Ga4SbAs3 in P-43m by HSEsol => calculated energy band gap 0.47 eV; vs measured: GaAs0.75Sb0.25 (alloy, F-43m): band gap 1.08 eV (film, 300 K, photoemission)
In2Ga3Al3N8 in Pm, +2.25% shear strain between [001] and [010] by HSE06@PBE => calculated energy band gap 2.09 eV
BaSnNCl in R3m by PBE+D3(BJ) => calculated energy band gap 1.52 eV
SnGe2Te3 in P1, P1 order with 50% unlike pairs by DFT-HSE06 => calculated energy band gap 0.43 eV
Ag6Cl5I in Cmmm by DFT-PBEsol => calculated energy band gap 0.49 eV
SnSi3C2Ge2 in Pm, at 15 GPa by DFT-r2SCAN => calculated energy band gap 0.00 eV
Al2PBr in R3m by HSE06@PBE => calculated energy band gap 1.11 eV
Ca2ZrTiO6 in Amm2 by DFT-HSE06 => calculated energy band gap 4.45 eV
rock-salt ZrN by PW91+SOC => calculated energy band gap 0.00 eV; vs measured: band gap 0 eV (NaCl type, a metal, no gap)
BaCaZr2O6 in Amm2 by DFT-PBE => calculated energy band gap 3.38 eV
SiGe in Pmma by DFT-PBE => calculated energy band gap 0.26 eV; vs measured: Si0.5Ge0.5 (alloy, amorphous): optical gap 1.43 eV (film, hydrogenated a-Si,Ge:H, about 50 at.% Ge, magnetron sputtered, Tauc plot)
SnHfO4 in Cmmm by GW (G₀W₀@PBEsol) => calculated energy band gap 3.73 eV